First-principles data

[r²SCAN] tetragonal Pt4 Rh1 Sc5 (P4/mmm, #123): density of states at the Fermi energy including spin-orbit interaction = 0.50 per eV per atom, cohesive energy Ec including the spin-orbit interaction = 5.82 eV/atom
[r²SCAN] tetragonal In2 Pd9 Zr1 (P4/mmm, #123): zirconium 4d occupation number per atom = 2.8, normalized first moment of the occupied Zr 4d projected density of states about EF = -2.98 eV, palladium 4d occupation number per atom = 9.3, normalized first moment of the occupied Pd 4d projected density of states about EF = -2.63 eV, indium 5s occupation number per atom = 1.2, normalized first moment of the occupied In 5s projected density of states about EF = -5.71 eV
[r2SCAN+rVV10] rhombohedral Ni1 Pt1 Sr2 (R3m, #160): N(EF) = 0.37 per eV per atom
[r2SCAN+rVV10] Y6PTe3S2 (C2/m): density of states at the Fermi energy including spin-orbit interaction = 0.30 per eV per atom
[r²SCAN] orthorhombic Rh6 Sc5 Y1 (Cmmm, #65): worst-axis ρ0λ = 17.9 ×10⁻¹⁶ Ω m²
[r²SCAN] titanite-type CaGe₂O₅ (C2/c, #15) (remark: elastically unstable): density = 4.83 g/cm³; vs experimental value: CaGe2O5 (phase not stated): density = 4.86 g/cm³
[r²SCAN] tetragonal Ir1 O4 Rb3 (I4/mmm, #139): ab-plane hole mass = 19 mₑ, m*h,∥c = 14 mₑ
[r²SCAN] hexagonal Cu1 Hf5 Sn3 (P6₃/mcm, #193): wavelength of the dip in reflectivity = 650 nm, reflectance at the dip = 44 %